Computed values

With r²SCAN, we obtain for Cl on O's site next to a vacancy of Cu in Cu2O (Pn-3m) (in its lowest form at each charge) (remark: not checked against measurements) a relaxation volume (charge 0) of -0.3 Å³, a slope of the formation energy with tensile biaxial strain in the (001) plane (charge 0) of 1 meV/%, a slope of the formation energy with tensile strain under uniaxial stress along [110] (charge 0, minimum over orientations) of -3 meV/% and a slope of the formation energy with tensile strain under uniaxial stress along [110] (charge 0, maximum over orientations) of 3 meV/%.
With r2SCAN on HSE06 geometries, we obtain for Mn_Si in zinc-blende carborundum (3C polytype, charge -1, spin 2, about Cs symmetry, nucleus: Mn with 4 C at 2.01 to 2.02 Å, part of the defect and with the most spin) (remark: transition-metal guests' couplings missed their lab check; the orbital term is left out, and may be large) an isotropic ⁵⁵Mn hyperfine coupling a of -33.8 MHz and an axial ⁵⁵Mn hyperfine coupling b (A∥ = a + 2b) of 4.04 MHz.
Calculations on Li_Al in aluminium nitride (overall spin moment 3 μB when the defect charge is +1, 2 μB when it is 0, metastable arrangement when it is 0) with r²SCAN (remark: the spin is unsure; the carrier changes its orbital on the way; from an extrapolated curve; such barriers missed their lab check, and real ones can be far lower) yield a Marcus capture barrier (hole capture at charge 0) of 0.09 eV.
With r2SCAN-D4//ωB97X-D3(BJ), we obtain for gaseous Cr(CO)5(NH3) (name: amminepentacarbonylchromium) (remark: not checked against measurements; the double hybrid and the other functionals disagree) a vertical ionization energy of 7.77 eV and an adiabatic ionization energy of 7.61 eV.
Calculations on the band of the bend of OH bonded to two Zn (mixed with the Mo-O stretch of O bonded to Ga and Mo; one mode per cell) at the reacting site before the step O-H* + O-MoO2Cl* → (O)2MoO2* + HCl (earlier: MoO2Cl2 binds at O-H and loses Cl as HCl) on a-InGaZnO4 with 6.9 surface OH sites per nm² (slab model with a cell area of 1.2 nm²) with GGA-PBEsol (remark: such values missed their lab check in r2SCAN+rVV10; one small patch, and a learned potential made the glass) yield a harmonic wavenumber of 778 cm-1.
With r²SCAN, we obtain for Sb_i in tungsten monocarbide (#187) (remark: not checked against measurements; it pushes an atom of C off its site) a solution energy (against bulk Sb) of 13.22 eV.
With r²SCAN, we obtain for S_C in cubic diamond (carbon) (net magnetization 1 μB (q = +1), 0 μB (q = 0)) (remark: such energies were too low in their lab check) a vertical emission energy if radiative (electron capture at charge +1) of 0.71 eV, a vertical photoionization energy (electron release from charge 0) of 1.61 eV, a vertical emission energy if radiative (hole capture at charge 0) of 2.75 eV and a vertical photoionization energy (hole release from charge +1) of 3.65 eV.
With r²SCAN, we obtain for GaN:B (P63mc, [B] = 1.2×10²¹ cm⁻³, 2.78% of Ga sites) (neutral dopants in a periodic supercell, lattice constants fixed at the undoped r2SCAN values, 3m site symmetry) (remark: not checked against measurements) a mean nearest-neighbor distance of B of 1.675 Å, a shortest nearest-neighbor distance of B of 1.662 Å, a longest nearest-neighbor distance of B of 1.679 Å, a displacement of B from the lattice site of 0.01 Å and a mean nearest-neighbor distance of the replaced atom in the undoped host of 1.948 Å.
With r²SCAN, we obtain for Hf at the coincidence interface of Mo(110) with β-Si3N4(0001) (one solute atom per 1.05 nm², matched at 15:2 surface cells, rotated by 19.5°, Si3N4 strained by 3.6% and 1.5%) (remark: not checked against measurements; an idealized interface, with no sites tried inside the Si3N4) a segregation energy from a substitutional site in bulk Mo (negative if bound) (most stable site) of -1.29 eV.
Calculations on thermal ALD of MoSi2 on Mo/Si-terminated tetragonal MoSi2(110) from Mo((CH3)3CN)2(N(CH3)2)2, then SiH2I2 (doses: 10 Pa for 2 s then 100 Pa for 10 s, with 5 s purges) with a mean-field microkinetic model on rev-vdW-DF2 (worse than guessing on published processes) (remark: this model missed its lab check; growth from the precursor alone may be false; the model has no sink for the precursor's carbon, so any that stays limits growth; some by-products' volatility is assumed; saturation is unsure, as dense layers rebuild the surface; no growth of MoSi2, with solid C favoured; that may be false, as this functional puts deposition too far uphill; not yet steady) yield a net Mo growth per cycle (400 °C) of 0.013 atoms/nm² and a net Si growth per cycle (400 °C) of 0.025 atoms/nm².
Calculations on an O atom (bonded to 1 In and 2 Ga; 3.48 Å from the defect) (the higher in coupling of 2 such) at an O vacancy (charge 0; the missing O was bonded to 3 Ga; nearest metals Ga at 1.6 Å, Ga at 2.0 Å, Ga at 2.1 Å, In at 3.3 Å and Ga at 3.4 Å) in non-crystalline In-Ga oxide of metal composition In:Ga = 1:2 with r²SCAN (remark: such values missed their lab check; a learned potential made the glass; includes a lasting rearrangement of the glass) yield a quadrupole coupling C_Q of ¹⁷O of 4.23 MHz and a field-gradient asymmetry η of 0.86.
With GGA-PBEsol, we obtain for B1-phase AlN with Be occupying 25% and Ge occupying 25% of cation sites (cell and ions relaxed to zero stress, single Al24Be12Ge12N48 SQS cell) (remark: the same calculation in r2SCAN+rVV10 missed its lab check) an energy relative to the wurtzite phase of 503.4 meV per formula unit.